{"compound": "gas-phase reaction RhCl3 + H2 → RhHCl2 + HCl", "method": "ωB97M(2)//PBE0-D3(BJ)", "remark": "not checked against measurements; a ground state's spin is unsure", "ΔrH(298 K) [kJ mol⁻¹]": -15.4}
{"compound": "homogeneous gas reaction MoO2Br2 + SiH3 → MoO2Br + SiH3Br (abstraction route)", "method": "CCSD(T)//ωB97X-D3(BJ)", "remark": "the same calculation in ωB97M-V missed its lab check on transition metals' reaction enthalpies", "reaction enthalpy ΔHr (298 K) [kJ mol⁻¹]": -34.0}
{"compound": "gas-phase reaction SiCl3(NHMe) → SiHCl3 + HN=CH2", "method": "ωB97M(2)//PBE0-D3(BJ)", "remark": "not checked against measurements", "ΔrH(298 K) [kJ mol⁻¹]": 182.9}
{"compound": "gas-phase reaction SiBr3N(CH3)2 → SiBr3NCH3 + CH3", "method": "rev-vdW-DF2//PBE0-D3(BJ)", "heat of reaction, ΔH, at 298 K [kJ mol⁻¹]": 349.5}
{"compound": "formation of Pt(SiH2Cl)Cl3(CO) from PtCl2(CO) and SiH2Cl2 by gas-phase oxidative addition", "method": "PW6B95-D3(BJ)//ωB97X-D3(BJ)", "remark": "the same calculation in ωB97M-V missed its lab check on transition metals' reaction enthalpies; a species has a lower, rearranged form", "reaction enthalpy ΔHr (298 K) [kJ mol⁻¹]": -26.4}
{"compound": "gas-phase reaction WF6 + Si(OCH3)(OSiH3)3 → W(OSi(OSiH3)3)F5 + CH3F", "system": "second reactant: a molecular model of a methoxy group; surface modeled: silica", "method": "r2SCAN-D4//ωB97X-D3(BJ)", "remark": "not checked against measurements", "reaction enthalpy ΔHr (298 K) [kJ mol⁻¹]": -10.9}
{"compound": "the gas-phase protolysis Zn(C2H5)2 + CH3OH → Zn(C2H5)(CH3O) + C2H6", "method": "ωB97M-V//ωB97X-D3(BJ)", "reaction enthalpy ΔHr (298 K) [kJ mol⁻¹]": -70.7, "Gibbs free energy change for the reaction at 100 °C and 1 bar [kJ mol⁻¹]": -69.3, "Gibbs free energy change for the reaction at 200 °C and 1 bar [kJ mol⁻¹]": -68.5, "Gibbs free energy change for the reaction at 300 °C and 1 bar [kJ mol⁻¹]": -67.6, "Gibbs free energy change for the reaction at 400 °C and 1 bar [kJ mol⁻¹]": -66.5}
{"compound": "gas-phase reaction GeCl3(NMe2) → GeHCl3 + MeN=CH2", "method": "r2SCAN-D4//PBE0-D3(BJ)", "remark": "not checked against measurements", "ΔrH(298 K) [kJ mol⁻¹]": 120.2}
{"compound": "reaction WF6(g) + Si2Cl6(g) → W(SiCl3)F5(g) + SiCl3F(g)", "method": "ωB97M-V//ωB97X-D3(BJ)", "remark": "not checked against measurements", "reaction enthalpy ΔHr (298 K) [kJ mol⁻¹]": 19.0, "Gibbs free energy change for the reaction at 100 °C and 1 bar [kJ mol⁻¹]": 7.4, "Gibbs free energy change for the reaction at 200 °C and 1 bar [kJ mol⁻¹]": 4.4, "Gibbs free energy change for the reaction at 300 °C and 1 bar [kJ mol⁻¹]": 1.6, "Gibbs free energy change for the reaction at 400 °C and 1 bar [kJ mol⁻¹]": -1.3}
{"compound": "gas-phase reaction MoOF4 + SiCl(OSiH3)3 → Mo(OSi(OSiH3)3)ClF4", "system": "second reactant: a molecular model of a chloride; surface modeled: silica", "method": "r2SCAN-D4//ωB97X-D3(BJ)", "remark": "not checked against measurements", "reaction enthalpy ΔHr (298 K) [kJ mol⁻¹]": -11.2}
{"compound": "the gas-phase silylation Ta(N(CH3)2)5 + SiH4 → Ta(N(CH3)2)4(SiH3) + HN(CH3)2", "method": "PW6B95-D3(BJ)//ωB97X-D3(BJ)", "remark": "not checked against measurements", "reaction enthalpy ΔHr (298 K) [kJ mol⁻¹]": 61.8}
{"compound": "gas-phase reaction HfCpCl3 + cyclo[OSiH2OSiH2] → Hf(OSiH2OSiH2Cl)CpCl2", "system": "second reactant: a molecular model of a siloxane ring of two Si; surface modeled: silica", "method": "ωB97M-V//ωB97X-D3(BJ)", "remark": "not checked against measurements", "reaction enthalpy ΔHr (298 K) [kJ mol⁻¹]": -129.9, "Gibbs free energy change for the reaction at 100 °C and 1 bar [kJ mol⁻¹]": -69.9, "Gibbs free energy change for the reaction at 200 °C and 1 bar [kJ mol⁻¹]": -52.1, "Gibbs free energy change for the reaction at 300 °C and 1 bar [kJ mol⁻¹]": -34.1, "Gibbs free energy change for the reaction at 400 °C and 1 bar [kJ mol⁻¹]": -16.1}
{"compound": "homogeneous gas reaction YCl3 + SiH3 → YCl2 + SiH3Cl (abstraction route)", "method": "PBE0-D3(BJ)//ωB97X-D3(BJ)", "remark": "the same calculation in ωB97M-V missed its lab check on transition metals' reaction enthalpies", "reaction enthalpy ΔHr (298 K) [kJ mol⁻¹]": 58.6}
{"compound": "gas-phase oxidative addition IrCp + Si2H6 → Ir(SiH3)2Cp", "method": "PW6B95-D3(BJ)//ωB97X-D3(BJ)", "remark": "the same calculation in ωB97M-V missed its lab check on transition metals' reaction enthalpies; strong spin-orbit coupling is left out", "reaction enthalpy ΔHr (298 K) [kJ mol⁻¹]": -344.7}
{"compound": "gas-phase reaction LiCp + H2O → Li(OH) + CpH", "method": "ωB97M-V//PBE0-D3(BJ)", "remark": "not checked against measurements", "ΔrH(298 K) [kJ mol⁻¹]": 83.5, "G(products) − G(reactants) at 298 K and 1 bar [kJ mol⁻¹]": 77, "G(products) − G(reactants) at 500 K and 1 bar [kJ mol⁻¹]": 72, "G(products) − G(reactants) at 700 K and 1 bar [kJ mol⁻¹]": 67}
{"compound": "reaction MoO2Cl2(g) + SiHCl3(g) → MoO2(SiCl3)Cl(g) + HCl(g)", "method": "PW6B95-D3(BJ)//ωB97X-D3(BJ)", "remark": "not checked against measurements; a species has a lower, rearranged form", "reaction enthalpy ΔHr (298 K) [kJ mol⁻¹]": 113.1}
{"compound": "gas-phase reaction Cu(acac)2 → Cu(acac) + acac", "system": "acac: acetylacetonate", "method": "r2SCAN+rVV10//PBE0-D3(BJ)", "remark": "not checked against measurements", "heat of reaction, ΔH, at 298 K [kJ mol⁻¹]": 334.8}
{"compound": "the gas-phase reaction CoCp(CO)2 + C6H5OH → Co(OC6H5)(CO)2 + CpH", "system": "second reactant: a molecular model of a phenolic hydroxyl; surface modeled: an oxidised carbon mask, or a resist", "method": "PW6B95-D3(BJ)//ωB97X-D3(BJ)", "remark": "not checked against measurements; a ground state's spin is unsure", "reaction enthalpy ΔHr (298 K) [kJ mol⁻¹]": 121.1}
{"compound": "gas-phase reaction Cu(hfac)2 + H2O → Cu(OH)(hfac) + Hhfac", "system": "hfac: hexafluoroacetylacetonato", "method": "ωB97M-V//PBE0-D3(BJ)", "remark": "not checked against measurements", "ΔrH(298 K) [kJ mol⁻¹]": 120.8, "G(products) − G(reactants) at 298 K and 1 bar [kJ mol⁻¹]": 101, "G(products) − G(reactants) at 500 K and 1 bar [kJ mol⁻¹]": 86, "G(products) − G(reactants) at 700 K and 1 bar [kJ mol⁻¹]": 71}
{"compound": "gas-phase reaction SiF3N(CH3)2 → SiF3N(CH2)(CH3) + H", "method": "r2SCAN+rVV10//PBE0-D3(BJ)", "remark": "not checked against measurements", "heat of reaction, ΔH, at 298 K [kJ mol⁻¹]": 372.3}
{"compound": "reaction TaBr5(g) + Si2H6(g) → Ta(SiH3)Br4(g) + SiH3Br(g)", "method": "ωB97M-V//ωB97X-D3(BJ)", "remark": "not checked against measurements", "reaction enthalpy ΔHr (298 K) [kJ mol⁻¹]": 19.3, "Gibbs free energy change for the reaction at 100 °C and 1 bar [kJ mol⁻¹]": 15.1, "Gibbs free energy change for the reaction at 200 °C and 1 bar [kJ mol⁻¹]": 14.4, "Gibbs free energy change for the reaction at 300 °C and 1 bar [kJ mol⁻¹]": 13.7, "Gibbs free energy change for the reaction at 400 °C and 1 bar [kJ mol⁻¹]": 13.1}
{"compound": "gas-phase formation of Mo(CH3)I3 and Al(CH3)2I from MoI4 and Al(CH3)3 via ligand exchange", "method": "ωB97M-V//ωB97X-D3(BJ)", "remark": "not checked against measurements", "reaction enthalpy ΔHr (298 K) [kJ mol⁻¹]": -36.1, "Gibbs free energy change for the reaction at 100 °C and 1 bar [kJ mol⁻¹]": -45.3, "Gibbs free energy change for the reaction at 200 °C and 1 bar [kJ mol⁻¹]": -48.7, "Gibbs free energy change for the reaction at 300 °C and 1 bar [kJ mol⁻¹]": -52.2, "Gibbs free energy change for the reaction at 400 °C and 1 bar [kJ mol⁻¹]": -55.8}
{"compound": "gas-phase reaction Zn(C2H5)I → ZnI + C2H5", "method": "ωB97M-V//PBE0-D3(BJ)", "remark": "not checked against measurements", "heat of reaction, ΔH, at 298 K [kJ mol⁻¹]": 275.1}
{"compound": "the gas-phase reaction SiI3CH2CHCH2 → CH2CHCH2I + SiI2", "method": "r2SCAN-D4//PBE0-D3(BJ)", "remark": "not checked against measurements", "heat of reaction, ΔH, at 298 K [kJ mol⁻¹]": 266.7}
{"compound": "gas-phase reaction Al(CH3CH(CH2)CH3)3 → Al(CH3CH(CH2)CH3)2 + CH3CH(CH2)CH3", "method": "r2SCAN+rVV10//PBE0-D3(BJ)", "remark": "not checked against measurements", "heat of reaction, ΔH, at 298 K [kJ mol⁻¹]": 302.7}
{"compound": "the gas-phase reaction HfI4 → HfI3 + I", "method": "rev-vdW-DF2//PBE0-D3(BJ)", "remark": "not checked against measurements", "heat of reaction, ΔH, at 298 K [kJ mol⁻¹]": 354.8}
{"compound": "the gas-phase reaction GeI4 + H2O → GeI3(OH) + HI", "method": "r2SCAN-D4//PBE0-D3(BJ)", "remark": "not checked against measurements", "ΔrH(298 K) [kJ mol⁻¹]": 42.3}
{"compound": "the gas-phase protolysis SiH2I2 + CH3OH → SiH2IOCH3 + HI", "method": "r2SCAN-D4//ωB97X-D3(BJ)", "reaction enthalpy ΔHr (298 K) [kJ mol⁻¹]": -28.3}
{"compound": "homogeneous gas reaction GeCl4 + SiH3 → GeCl3 + SiH3Cl (abstraction route)", "method": "PBE0-D3(BJ)//ωB97X-D3(BJ)", "reaction enthalpy ΔHr (298 K) [kJ mol⁻¹]": -71.6}
{"compound": "gas-phase reaction GeEt4 → GeHEt3 + C2H4", "method": "ωB97M-V//PBE0-D3(BJ)", "remark": "not checked against measurements", "ΔrH(298 K) [kJ mol⁻¹]": 117.1, "G(products) − G(reactants) at 298 K and 1 bar [kJ mol⁻¹]": 68, "G(products) − G(reactants) at 500 K and 1 bar [kJ mol⁻¹]": 33, "G(products) − G(reactants) at 700 K and 1 bar [kJ mol⁻¹]": -2}
{"compound": "the gas-phase abstraction TaBr5 + H → TaBr4 + HBr", "method": "CCSD(T)//ωB97X-D3(BJ)", "remark": "the same calculation in ωB97M-V missed its lab check on transition metals' reaction enthalpies; strong spin-orbit coupling is left out", "reaction enthalpy ΔHr (298 K) [kJ mol⁻¹]": -91.4}
{"compound": "gas-phase reaction B(NHtBu)3 → B(NH2)(NHtBu)2 + Me2C=CH2", "method": "ωB97M(2)//PBE0-D3(BJ)", "remark": "not checked against measurements", "ΔrH(298 K) [kJ mol⁻¹]": 59.5}